Calculated properties

At the r²SCAN level, interstitial O near the interface of amorphous ZrO2 on amorphous Al2O3 (2.7 Å into the amorphous ZrO2 from interface 1, bonded to 1 Al + 1 O at charge +2, bonded to 3 Al at charge -2) (remark: one site in one model; a metastable level in HSE06; the glass itself may hold the carrier; includes a wider rearrangement of the stack; not converged with the cell's size; its depth differs with its charge; the same calculation in HSE06 missed its lab check) shows a Fermi level above the amorphous ZrO2 VBM at which charge states -1 and -2 have equal formation energy of 0.72 eV.